First-principles data

trigonal Ca1 O6 Zn5 (#156); MACE-MPA-0 (machine-learned potential) (remark: doubtful: the cell is unstable against strain in DFT); shear modulus (Hill average): 15.68 GPa; Young's modulus (Hill average): 44.93 GPa; elastic constant C11: 158.4 GPa; elastic constant C12: 91.60 GPa; elastic constant C13: 82.05 GPa; elastic constant C33: 176.3 GPa
rhombohedral Li8 O6 V1 (#148), +2.25% biaxial strain in the (0001) plane, other dimensions held; PW91; largest spin moment on one atom: 0.946 μB
orthorhombic Al1 B2 C2 Mg1 (#25); revTPSS; volume: 11 Å³/atom
B2 FeRh (Pm-3m), -3% biaxial strain in the (001) plane; DFT-PBEsol; lowest optical phonon at the zone centre (negative if imaginary): 205.2 cm⁻¹
tetragonal K3 O8 Ta1 (#121), +1.6% biaxial strain in the (001) plane; PBE0@PBE; computed smallest direct gap: 6.479 eV
orthorhombic Si8 Ti5 Zr3 (#25), at 2 GPa; DFT (LDA); density of states within about 0.4 eV of the Fermi level: 0.590 states/eV per atom
rhombohedral Li2 Nb1 O8 Ti3 (#166); WC; density of states within about 0.4 eV of the Fermi level: 0.415 states/eV per atom
BaZrO2 (R3m), -3% uniaxial strain along [0001], other dimensions held; DFT-PBE (remark: doubtful); density of states within about 0.2 eV of the Fermi level: 0.310 states/eV per atom
InAl5PAs5 (Cm); MACE-MPA-0 (machine-learned potential); formation energy: -0.4 eV/atom
RhCoAl2 (P4/mmm); DFT-PBE; volume: 13 Å³/atom
cubic Nb1 O3 Pb1 (#221); DFT-PBE; density: 8.483 g/cm³; mean distance to the nearest neighbour: 2.211 Å; lattice constant a: 4.084 Å; mean distance from the Nb site to its 6 nearest neighbours: 2.042 Å
tetragonal Ge1 O8 Si1 Zr2 (#82), -1.2% uniaxial strain along [110]; DFT-PBE; energy relative to the unstrained cell: 1.454 meV/atom; uniaxial stress, positive in tension: -3.521 GPa
PbHgS2 (R3m), at 6 GPa; r2SCAN+D3(BJ); lattice constant a: 3.849 Å; lattice constant c: 20.30 Å; density: 9.028 g/cm³; mean distance to the nearest neighbour: 2.741 Å; change in volume: -7.284 %
β-cobalt metal; DFT (r2SCAN) (remark: doubtful); spin polarisation near the Fermi level: -60.65 %
orthorhombic Al1 C2 Mn2 (#65); MACE-MPA-0 (machine-learned potential) (remark: doubtful: it relaxed to a cell whose proportions differ from the given one's by over 8%); lowest optical phonon at the zone centre (negative if imaginary): -274.8 cm⁻¹
cubic Ag1 O3 Sc1 (#221); DFT-PBEsol; volume: 12 Å³/atom
cubic Mn2 Te4 Zn1 (#227), +1.5% biaxial strain in the (111) plane, other dimensions held; DFT-PBE; density of states within about 0.4 eV of the Fermi level: 0.459 states/eV per atom; spin polarisation near the Fermi level: 52.50 %; largest spin moment on one atom: 3.728 μB; mean in-plane stress, positive in tension: 1.549 GPa
tetragonal Mo1 O9 W2 (#123); PET-OMAD-S (machine-learned potential); lowest optical phonon at the zone centre (negative if imaginary): -285.8 cm⁻¹
orthorhombic Ga1 In2 Se1 Te2 (#71); PBEsol+D3(BJ); density of states within about 0.2 eV of the Fermi level: 0.365 states/eV per atom
orthorhombic As1 In3 P2 (#44); DFT-PBEsol; formation energy: -0.2 eV/atom
CaAgAs (P63/mmc); SevenNet-0 (machine-learned potential); bulk modulus: 55 GPa
α-germanium monotelluride; RPBE (remark: without LO-TO splitting); highest zone-center phonon: 148 cm-1 [observed: highest zone-centre phonon 140 cm⁻¹ (rhombohedral, A1 mode, Raman)]
HfSnZr2O6Se2 (Fmm2); DFT (r2SCAN); electron effective mass: 0.45 m_e
tetragonal Ba1 O6 Pb1 Sn1 Sr1 (#82); DFT-PBE; lowest optical phonon at the zone centre (negative if imaginary): -90.88 cm⁻¹